| Crystal | System | Method | Remark | Result |
|---|---|---|---|---|
| the reaction N2H4* → 2 NH2* on Mo(321) precovered with 12.6 NH per nm² | 1.11 nm² cell | rev-vdW-DF2 | this method missed its lab check on clean surfaces' barriers; the barrier may be too high, as the path starts above the reactants' lowest state | intrinsic activation energy of the surface step, from the adsorbed reactant 0.52 eV; reverse activation barrier from the separately adsorbed products 4.46 eV; coverage-induced shift of the transition-state energy from its clean-surface value, both relative to the gas phase 1.13 eV |
| reaction Ru(C2H5)Cp(CO)2* → Ru(C2H5)Cp(CO)* + CO* on Ru(0001) precovered with 7.5 NH per nm² | 1.59 nm² cell | rev-vdW-DF2 | this method missed its lab check on clean surfaces' barriers; the layer has a lower arrangement that the search missed | intrinsic activation energy of the surface step, from the adsorbed reactant 0.14 eV; transition-state energy referenced to the vapor-phase reactant -1.85 eV; coverage-induced shift of the transition-state energy from its clean-surface value, both relative to the gas phase 0.83 eV |
| HCOOH* → COOH* + H* on EtCp-precovered Rh(111) (1.9 EtCp/nm²) | 1.57 nm² cell | RPBE//rev-vdW-DF2 | the reactant is unbound in this method, so this means little | intrinsic activation energy of the surface step, from the adsorbed reactant 0.54 eV |
| dissociation of adsorbed CH3NH into CH3N* and H* on Al-terminated ZrAl3(110) (D0₂₃ structure) | - | r2SCAN+rVV10//rev-vdW-DF2 | the same calculation in rev-vdW-DF2 missed its lab check | intrinsic activation energy of the surface step, from the adsorbed reactant 1.49 eV |
| reaction TaH2(NH3)Cp2* → TaH(NH3)Cp2* + H* on N-terminated ε-TaN(10-11) | - | r2SCAN+rVV10//rev-vdW-DF2 | the same calculation in rev-vdW-DF2 missed its lab check; an adsorbate's ring lies on the surface, and has nearly left its metal | intrinsic activation energy of the surface step, from the adsorbed reactant 0.59 eV |
| reaction SiH3N(CH3)2* → N(CH3)2* + SiH3* on Ni/Si-terminated NiSi(111) precovered with 1.9 (Cp) per nm² | 1.54 nm² cell | RPBE//rev-vdW-DF2 | an adsorbed state may be short-lived; a lower path, on which other bonds change too, may exist; the reactant is unbound in this method, so this means little | intrinsic activation energy of the surface step, from the adsorbed reactant 0.57 eV |
| CH3C(CH3)NH* → CH3C(CH3)N* + H* on the Al-terminated NiAl(100) surface | - | r2SCAN+rVV10//rev-vdW-DF2 | the same calculation in rev-vdW-DF2 missed its lab check | intrinsic activation energy of the surface step, from the adsorbed reactant 1.59 eV; transition-state energy referenced to the vapor-phase reactant -1.09 eV |
| reaction Ir(CH2CHCHCH2)(Cp)* → Ir(CH2CHCHCH2)* + (Cp)* on Ir(111) precovered with 1.9 (Cp) per nm² | 1.61 nm² cell | rev-vdW-DF2 | this method missed its lab check on clean surfaces' barriers; the layer has a lower arrangement that the search missed; DFT didn't follow the whole path | intrinsic activation energy of the surface step, from the adsorbed reactant 1.08 eV |
| the reaction Ru(dmbd)(CO)3* → Ru(dmbd)(CO)2* + CO* on Al-terminated RuAl(100) precovered with 14.9 Al per nm² | 1.61 nm² cell, dmbd: 2,3-dimethylbutadiene | optB88-vdW//rev-vdW-DF2 | the same calculation in rev-vdW-DF2 missed its lab check on clean surfaces' barriers; the surface itself rearranges; an adsorbed state may be short-lived; the saddle has no imaginary mode on a rigid slab; the layer is metastable; the saddle is mainly another motion than the bond's breaking | intrinsic activation energy of the surface step, from the adsorbed reactant 0.83 eV |
| reaction NiCpN* → NiN* + (Cp)* on Al-terminated Ni2Al3(10-11) | - | RPBE//rev-vdW-DF2 | the surface itself rearranges; only an estimate, as no saddle converged; further bonds break past the saddle | intrinsic activation energy of the surface step, from the adsorbed reactant 1.01 eV |
| reaction H2* → 2 H* on Si-terminated tetragonal WSi2(112) precovered with 12.1 Si per nm² | 1.24 nm² cell | optB88-vdW//rev-vdW-DF2 | the same calculation in rev-vdW-DF2 missed its lab check on clean surfaces' barriers; the surface itself rearranges | intrinsic activation energy of the surface step, from the adsorbed reactant 0.99 eV; reverse activation barrier from the separately adsorbed products 1.47 eV; transition-state energy referenced to the vapor-phase reactant 0.91 eV; coverage-induced shift of the transition-state energy from its clean-surface value, both relative to the gas phase 0.27 eV |
| the reaction cyclo[C(CH3)(SiCl3)CHCHCHCH]* → cyclo[C(CH3)(SiCl2)CHCHCHCH]* + Cl* on Si-terminated ZrSi2(021) (axes c < a < b) | - | RPBE//rev-vdW-DF2 | the reactant is unbound in this method, so this means little | intrinsic activation energy of the surface step, from the adsorbed reactant 1.44 eV |